First-principles data

Crystal, Symmetry, System, Functional, Remark, Formation energy [eV atom⁻¹]
Sc2NO, #166, -, RPA@r2SCAN, doubtful: it includes the strain energy of another functional's geometry, -2.66
Zr3Se, Cmcm, -, HSE06, -, -0.82
B2SbAs, #8, "Cm ordering, 44% unlike pairs", r²SCAN, -, 0.18
Sc3Zr3VBi2, #189, -, PBEsol, -, -0.27
BeCdPb2As4, I-4, -, r²SCAN, -, -0.08
ZrPt2SSe5, Cm, -, PET-OMAD-S+D3(BJ) (machine-learned potential), doubtful: it relaxed to a cell whose proportions differ from the given one's by over 8%, -0.71
C7H5P, #7, -, rVV10, -, 0.15
Fe6GaGe2, #189, -, r²SCAN, doubtful: it relaxed to a cell whose proportions differ from the given one's by over 8%, 0.03
Fe4GaAlN2, #187, -, PET-OMat-S (machine-learned potential), -, -0.11
Fe3Co3Pt4, P3m1, -, rVV10, doubtful: it includes the strain energy of another functional's geometry, 0.06
CoAu5Ga2Bi2, P3m1, -, WC, doubtful: it includes the strain energy of another functional's geometry, 0.15
CrRu2Rh6, #12, -, r2SCAN+rVV10, -, 0.01
Fe2Co9Pd, #156, -, MS-PBEl, doubtful: it includes the strain energy of another functional's geometry, 0.05
PdGeS4, #10, -, HSE06+D3(BJ), doubtful: it includes the strain energy of another functional's geometry, -0.37
CH7N7O4, #7, -, rVV10, -, -0.19
Ni5Cu3, Cmmm, -, MACE-MPA-0 (machine-learned potential), -, 0.04